First-principles data

| Compound | Space group | System | Method | Remark | Result | measured |
|---|---|---|---|---|---|---|
| ordered W₀.₅Mo₀.₅S₁.₅Te₀.₅ | P3m1 | - | LDA | - | hole effective mass mh* harmonically averaged over directions 0.876 m_e | - |
| Al1 Co1 O3 | R3̄ | - | AM05 | - | average volume per atom 8.5 Å3/atom | - |
| β-tritin tetranitride | - | - | PET-OMat-S (machine-learned potential) | - | lowest q = 0 optical phonon frequency ν_opt (minus sign if imaginary) -147.0 1/cm | - |
| Ni7 Si4 | P6̄m2 | +3% biaxial strain parallel to (0001) | PET-OMat-S (machine-learned potential) | - | average volume per atom 12.0 Å3/atom | - |
| Ge3Si | P3m1 | -1.5% biaxial strain in the (0001) plane | Tersoff (force field) | - | average volume per atom 21.4 Å3/atom | - |
| MnFePt2 | Pmmm | - | GGA-PBE | not the ground state | average volume per atom 14.5 Å3/atom | - |
| C4 W3 Zr1 | R3̄m | - | GGA-PBEsol | - | elastic constant C33 536.0 GPa; elastic constant C44 250.8 GPa; isotropic Poisson ratio (VRH) 0.271; aggregate compressional wave velocity VP 6.697 km/s; polycrystalline shear wave velocity 3.752 km/s; Debye temperature derived from elastic moduli 563.4 K | - |
| bismuth iron oxide | R3m | - | GGA-PBEsol | - | ΔEf -1.24 eV atom⁻¹ | - |
| Li4SiGeO6 | Cm | +2.4% uniaxial strain along [001], other dimensions held | PET-OMat-S (machine-learned potential) | - | energy difference ΔE with respect to the unstrained lattice 2.600 meV/atom; stress along the uniaxial loading direction (positive for tension) 3.253 GPa | - |
| MoAl2 | P4/mmm | -0.75% biaxial strain in the (001) plane | GGA-PBE | - | calculated VBM–CBM gap 0.00 eV | unstrained MoAl2 (phase not stated): band gap 0 eV (metallic, no gap) |
| Co3 Cu1 | P3̄m1 | +0.75% biaxial strain parallel to (112̄0) | MEAM (force field) | - | energy difference ΔE with respect to the unstrained lattice 1.239 meV/atom; average of the two in-plane principal stresses (tension taken as positive) 2.329 GPa | - |
| Ge2 O6 Ta1 Y1 | P4/mmm | - | GGA-PBEsol | - | me* 0.24 m_e | - |
| indium(II) sulfide | Fm3̄m | - | LDA | - | density of electronic states g(E) within roughly 0.2 eV on either side of the Fermi level 0.474 states/eV per atom | - |
| ordered Cd₀.₅Zn₀.₅S | P3m1 | +2% biaxial strain parallel to (0001) | PET-MAD-S 1.6 (machine-learned potential) | - | average volume per atom 22.9 Å3/atom | - |
| ordered Si₀.₅Ge₂.₅P₄ | Pm | - | PET-OMat-S (machine-learned potential) | without LO-TO splitting | maximum zone-center phonon frequency (no LO-TO splitting) 487 1/cm | - |
| Ni2 Pd1 | I4/mmm | - | GGA-PBEsol | - | unscreened plasma frequency along c 6.200 eV; direction-averaged resistivity scaling figure of merit (ρ0λ) 4.826 10⁻¹⁶ Ω m²; (ρλ)_ab 4.553 10⁻¹⁶ Ω m²; ρλ along the c-axis 5.486 10⁻¹⁶ Ω m² | - |